{"formula": "KCd4P3", "sg": "#166", "xc": "DFT-HSE06", "calculated direct gap Eg^dir [eV]": 0.62}
{"formula": "Ag3RhCl6", "sg": "#148", "xc": "DFT-HSE06", "calculated direct gap Eg^dir [eV]": 2.72}
{"formula": "CaSc2O4", "sg": "#227", "xc": "DFT-HSE06", "calculated direct gap Eg^dir [eV]": 5.80}
{"formula": "MgPt3O6", "sg": "#65", "xc": "DFT-HSE06", "calculated direct gap Eg^dir [eV]": 1.37}